Computed values

Calculations on *CH3I → *CH3 + *I over Mo(110) with RPBE//rev-vdW-DF2 (remark: not checked against measurements) yield a reaction energy for separately adsorbed reactants and products of -1.93 eV.
Calculations on an In atom (neighbours O at 2.09, 2.14, 2.15, 2.18 and 2.31 Å; nearest metal Ga at 3.06 Å; 2.05 Å from the defect) at an O vacancy (charge +1; the missing O was bonded to 2 In and 1 Zn; nearest metals In at 2.0 Å, In at 2.1 Å, Zn at 2.1 Å, Ga at 2.9 Å and Zn at 3.4 Å) in amorphous phase of InGaZnO4 (3 K/ps quench) with HSE06 on r²SCAN geometries (remark: not checked against measurements; a learned potential made the glass; this method's Ga and In couplings were 30 to 70% too small in two measured radicals; the isotropic part lacks core polarization; this form is never the stable one in HSE06) yield a ¹¹⁵In Fermi contact hyperfine coupling of 948 MHz, a smallest-magnitude principal value of the ¹¹⁵In hyperfine tensor of 915 MHz, a ¹¹⁵In hyperfine coupling tensor principal component (intermediate in magnitude) of 920 MHz and a principal value of A(¹¹⁵In) with the largest magnitude of 1010 MHz.
Calculations on the reaction O(surface) + 2 HBr(g) → 2 Br(surface) + H2O(g) on bare m-HfO2(001) in a rearranged geometry after 1:2 exchange of oxygen for bromine at 0.9 O sites/nm² (simulation cell with a 1.05 nm² cross-section parallel to the surface) with HSE06//r²SCAN+rVV10 (remark: not checked against measurements) yield an average reaction energy from zero to this coverage of -2.63 eV.
Calculations on gaseous W(C6H6)2 (10 Pa in 100 Pa of N2) with unimolecular rate theory on PBE0-D3(BJ) (remark: the same calculation in ωB97M-V missed its lab check on main-group rates; the fastest channel needs a change of spin, so may be far slower; a ground state's spin is unsure) yield a log10 of the upper limit to the total single-step unimolecular decomposition rate in s⁻¹ at 100 °C of -34.3, a log10 of the upper limit to the total single-step unimolecular decomposition rate in s⁻¹ at 200 °C of -22.8, a log10 of the upper limit to the total single-step unimolecular decomposition rate in s⁻¹ at 300 °C of -15.4, a log10 of the upper limit to the total single-step unimolecular decomposition rate in s⁻¹ at 400 °C of -10.2 and a minimum possible temperature for the overall single-step unimolecular decomposition rate to reach 0.01 s⁻¹ of 655 °C.
Calculations on SiH2 adsorbed on the clean Si-Co-Si-terminated CoSi2(111) surface (molecularly adsorbed at 0.91 per nm²) with rev-vdW-DF2 (remark: not checked against measurements) yield an adsorption energy E_ads (negative = exothermic) of -3.48 eV.
Calculations on a freestanding [0001]-oriented nanowire, 0.48 nm in diameter, of VSi2 in P6222 (9-atom V3Si6 repeat unit) with PBEsol on rescaled r²SCAN geometries (remark: this method missed its lab check on elements' work functions; partly reconstructed from the ideal cut) yield a work function of 4.36 eV.
Calculations on an O atom (bonded to 4 In at 2.16 to 2.28 Å) in amorphous In-Ga-O with In:Ga = 3:1 (quenched, defect-free, sample ID 2) with HSE06 on r²SCAN geometries (remark: such values missed their lab check; a learned potential made the glass) yield a ¹⁷O C_Q of 1.59 MHz.
With RPBE + dilute-defect thermodynamics, we obtain for a Ti interstitial in TiSi2 in Fddd (a < b < c axis setting) (remark: not checked against measurements; a host atom left its site as it relaxed) a low-temperature effective formation energy at exact stoichiometry of 3.78 eV.
With DFT-r2SCAN, we obtain for a freestanding [100]-oriented nanowire, 0.43 nm in diameter, of Ir in Fm-3m (4 atoms per period) (remark: magnetic here, unlike the bulk, perhaps spuriously; another spin state competes; a lower magnetic state may have been missed) a density of states at the Fermi level of 0.795 states/(eV atom).
Calculations on a perovskite cell of 4 SrTiO3 units with 3 of its strontium atoms replaced by barium (lowest arrangement found, (001) film at 0% biaxial strain, space group Pm, pseudocubic axes a ≤ b) with DFT (LDA) (remark: not checked against measurements; for one orientation of the dopants; omits the quantum motion that keeps real SrTiO3 non-polar; includes local shifts around the defects) yield an average polar displacement of Ti along a of 0.064 Å, an average polar displacement of Ti along b of 0.064 Å and a polar displacement parallel to c averaged over titanium sites of 0.060 Å.
With a collision-limit estimate on ωB97M-V//PBE0-D3(BJ), we obtain for the gas-phase reaction AgCl(C2Me2) → AgCl + butyne (C2Me2: 2-butyne, butyne: 2-butyne) (remark: not checked against measurements) a log10(k∞,max/s⁻¹) at 200 °C of 5.2, a log10(k∞,max/s⁻¹) at 300 °C of 7.3 and a log10(k∞,max/s⁻¹) at 400 °C of 8.7.
With PBEsol on HSE06 geometries, we obtain for Ti on Hf's site in HfZrO4 in Pc (polar orthorhombic phase, Hf and Zr in alternate (001) planes, charge -2, spin 1, about C1 symmetry, nucleus: O with 2 Zr at 2.09 to 2.21 Å, 1 Hf at 2.13 Å and 1 Ti at 2.26 Å, 2.26 Å from the atom with the most spin) an isotropic hyperfine parameter a for ¹⁷O of 1.03 MHz, an electron–nuclear dipolar coupling constant T for ¹⁷O (A∥ = A_iso + 2T) of -1.20 MHz, a C_Q(¹⁷O) of -1.29 MHz and a spin-up minus spin-down electron count in the atom's Voronoi cell of 0.038 electrons.